DFT results

Within MACE-MPA-0+D3(BJ) (machine-learned potential), Ag2InAlO4 (P-6m2) is found to have a bulk modulus of 135 GPa.
K3CuCr2O8 (P-3m1, #164) was studied in PET-OMat-S+D3(BJ) (machine-learned potential), where its bulk modulus equals 49 GPa.